First-principles data

formula  space group  system  method  remark  result
Na₃CrSiCO₇  P2₁/m  -  r²SCAN+rVV10  -  formation energy -2.31 eV/atom
InGa₅Al₂P₂As₆  Fmm2  -  DFT-r2SCAN  -  formation energy -0.50 eV/atom
V₂Sn₃S₁₀  C2/m  freestanding sheet, thickness of 2 layers  r²SCAN+D3(BJ)  -  mean distance to the nearest neighbour 2.446 Å; height between the outermost atoms 8.928 Å; mean spacing of the layers 5.814 Å
V₄GaGeC₂  P-6m2  -  PET-MAD-S 1.6 (machine-learned potential)  -  lowest optical phonon at the zone centre (negative if imaginary) 101.6 cm⁻¹
CsTl₂NbTe₄  I-42m  (1 0 0) face, film thickness 8.2 Å  MACE-MPA-0 (machine-learned potential)  -  surface energy 0.10 J/m2
SrNi₂Ge  R-3m  (11-20) face, film thickness 8.2 Å  DFT-PBEsol  -  density of states within about 0.2 eV of the Fermi level 0.777 states/eV per atom
V₄SnC₂Se  P-6m2  (11-20) face, film thickness 6.2 Å  DFT-HSE06  doubtful: it includes the strain energy of another functional's geometry  surface energy 1.86 J/m2
Sr₂SeBr₂  -  substitutional Te on the Br site in a sheet, substituted fraction x = 1/14  DFT-HSE06  -  ionization potential 6.81 eV
Cs2MoOBr5  I4mm  N substituting for O, 1 in 4  DFT-r2SCAN  -  net spin moment of the cell 3 μB; largest spin moment on one atom 0.474 μB
RbK₅P₂  P3m1  -  HISS  -  electron effective mass 0.21 m_e
SnPtGe  F-43m  -  optB88-vdW  -  formation energy -0.23 eV/atom
CaPt₄Ga₆  P-6m2  substitutional Al on the Ga site (5-fold site), substituted fraction x = 1/18  DFT-PBEsol  -  density of states within about 0.4 eV of the Fermi level 0.369 states/eV per atom